| Compound | Space group | Case | Method | Remark | Result |
|---|---|---|---|---|---|
| LaTaN2O | Fmmm | - | PBEsol | - | electron effective mass 0.34 m_e |
| NiAs-type AlP | P63/mmc | (10-10) surface, 9.3 Å film | r²SCAN+rVV10 | - | work function 5.92 eV |
| ScIn2N3 | P-3m1 | Ti substitutional on Sc (Ti_Sc), site fraction 1/4 | r²SCAN+D3(BJ) | - | net spin moment of the cell 0.958 μB; largest spin moment on one atom 0.701 μB |
| HfPt2S3Se3 | - | N substitutional on S (N_S) (site 2 of 3) in a sheet, site fraction 1/9 | HSE06 | - | computed widest gap near the Fermi level 0.977 eV; computed gap between filled and empty levels 0.977 eV; net spin moment of the cell 1 μB; largest spin moment on one atom 0.616 μB |
| Ta2CrPd9 | P4/mmm | neutral B interstitial, 24-atom cell | vdW-DF2 | - | density of states within about 0.4 eV of the Fermi level 0.759 states/eV per atom; spin polarisation near the Fermi level 8.57 %; net spin moment of the cell 8.229 μB; largest spin moment on one atom 3.275 μB |
| Ta2WCo9(0001) slab | P-3m1 | film 12.4 angstroms in thickness | PBEsol | - | work function 5.08 eV |
| L12 TaCo3 | Pm-3m | Sn substituting for Ta, 1 in 8 | rev-vdW-DF2 | doubtful: it includes the strain energy of another functional's geometry | substitution energy 1.55 eV |
| YZrB4 | P6/mmm | - | PET-MAD-S 1.6 (machine-learned potential) | - | volume 11.2 Å³/atom |
| YScAgCu | - | film, in (110) orientation,, about 10 Å thick, with lutetium in place of the outermost yttrium | HSE06 | - | work function 3.50 eV |
| Mo12PtGe3 | Pmmm | Ga substituting for Ge (site 2 of 2), 1 in 6 | PBEsol | - | density of states within about 0.4 eV of the Fermi level 0.531 states/eV per atom |
| RbKAgP | P21/m | neutral Ag vacancy, 32-atom cell, from the pure elements | PBEsol | - | formation energy 1.51 eV |
| Al5P3AsSb(11-20) slab | R3m | film 6.0 angstroms in thickness | PBEsol | - | surface energy 0.84 J/m2 |
| Mg5Au4Ge | P4/mmm | (101) surface, 9.5 Å film | r2SCAN | - | mean distance to the nearest neighbour 2.766 Å; distance between the film's outermost nuclei 9.077 Å; shortest distance between two atoms 2.712 Å |
| Sr2Pt3AuSi4 | P-4m2 | neutral Au vacancy, 40-atom cell | HSE06 | - | density of states within about 0.4 eV of the Fermi level 0.360 states/eV per atom |
| Au4CuGa(010) slab | Cmmm | film 10.9 angstroms in thickness | r2SCAN | - | mean distance to the nearest neighbour 2.677 Å; distance between the film's outermost nuclei 8.806 Å; shortest distance between two atoms 2.660 Å |
| InGa4P2Sb3 | R3m | neutral Sb vacancy (V_Sb) (site 1 of 3), 30-atom supercell | PBEsol | - | mean outward shift of the defect site's first shell of neighbours -0.555 Å; largest shift of a host atom 1.202 Å |